Computed values

According to HSE06 on r²SCAN geometries, an O atom (bonded to 2 In and 1 Ga; 2.95 Å from the defect) at an O vacancy (charge +2; the missing O was bonded to 1 In, 1 Ga and 2 Zn; nearest metals Ga at 2.4 Å, In at 2.5 Å, Zn at 2.5 Å, Zn at 2.8 Å and Ga at 3.2 Å) in underdense amorphous InGaZnO4 of density 5.53 g/cm³ (remark: such values missed their lab check; a learned potential made the glass) has a C_Q(¹⁷O) of 6.39 MHz.